DFT results

When orthorhombic zinc tin nitride [Pna21] is calculated with r2SCAN+rVV10, the bulk elastic modulus is 155 GPa.
When MnTi2Se6 [P-31m] is calculated with r2SCAN+rVV10, the bulk elastic modulus is 34 GPa.
When TaNiB [Cmcm] is calculated with r2SCAN meta-GGA, the bulk elastic modulus is 273 GPa.
When Ta3BN [Cmcm] is calculated with r2SCAN meta-GGA, the bulk elastic modulus is 296 GPa.
When ReRu2OsIr4 [Amm2] is calculated with r2SCAN meta-GGA, the bulk elastic modulus is 384 GPa.
When Sr4Sb2O9 [P21/c] is calculated with r2SCAN meta-GGA, the bulk elastic modulus is 116 GPa.
We ran r2SCAN meta-GGA on BaSc2ZrO6 [C2/m] and found that its bulk elastic modulus is 91 GPa.
When Mg4BeSi5F30 [P1] is calculated with r2SCAN meta-GGA, the bulk elastic modulus is 39 GPa.
We ran r2SCAN+U on Mn2HfV2O6 [Pnma] and found that its bulk elastic modulus is 155 GPa.
We ran DFT (PBEsol) on V3Mn4Ga [Im-3m] and found that its bulk elastic modulus is 233 GPa.
We ran r2SCAN meta-GGA on Bi3InO6 [R-3] and found that its bulk elastic modulus is 69 GPa.
We ran r2SCAN meta-GGA on Ru2MnSn [Fm-3m] and found that its bulk elastic modulus is 204 GPa.
When MnV5N3 [Cm] is calculated with r2SCAN meta-GGA, the bulk elastic modulus is 239 GPa.
We ran r2SCAN meta-GGA on tetragonal dimanganese boride [I4/mcm] and found that its bulk elastic modulus is 218 GPa.
When Ba4Sb2Se [I-42d] is calculated with r2SCAN+rVV10, the bulk elastic modulus is 31 GPa.
We ran r2SCAN+U+rVV10 on CoCrF7 [I-4] and found that its bulk elastic modulus is 47 GPa.
When ThTc2O6 [Pnma] is calculated with r2SCAN meta-GGA, the bulk elastic modulus is 201 GPa.
We ran r2SCAN meta-GGA on YbScAlSi2 [P42/mnm] and found that its bulk elastic modulus is 91 GPa.
We ran r2SCAN meta-GGA on LuPtAu [P-62m] and found that its bulk elastic modulus is 133 GPa.
We ran r2SCAN+rVV10 on RbBi3S5 [Pnma] and found that its bulk elastic modulus is 36 GPa.
We ran r2SCAN+rVV10 on KBa3PbBi [Pmc21] and found that its bulk elastic modulus is 14 GPa.
We ran r2SCAN meta-GGA on Ta4NiH5 [Pbcm] and found that its bulk elastic modulus is 206 GPa.
When Ti2FeIr [P4/mmm] is calculated with r2SCAN meta-GGA, the bulk elastic modulus is 192 GPa.
When YSnRuO6 [P-31c] is calculated with r2SCAN meta-GGA, the bulk elastic modulus is 158 GPa.
When Hg3IrO6 [C2/c] is calculated with r2SCAN meta-GGA, the bulk elastic modulus is 49 GPa.
We ran r2SCAN+U on Ni6MoO9 [R-3] and found that its bulk elastic modulus is 160 GPa.
When CsFe12Si16O48 [C2] is calculated with r2SCAN+U+rVV10, the bulk elastic modulus is 57 GPa.
When HgReCl6 [R-3] is calculated with r2SCAN+rVV10, the bulk elastic modulus is 36 GPa.
When BaIn2Bi2 [R-3m] is calculated with r2SCAN+rVV10, the bulk elastic modulus is 36 GPa.
We ran DFT (PBEsol) on SrSn2Sb2As4 [P-3m1] and found that its bulk elastic modulus is 50 GPa.
We ran r2SCAN meta-GGA on Ti4MoNi3 [Pmma] and found that its bulk elastic modulus is 163 GPa.
We ran r2SCAN meta-GGA on Ti3W4B8 [Immm] and found that its bulk elastic modulus is 301 GPa.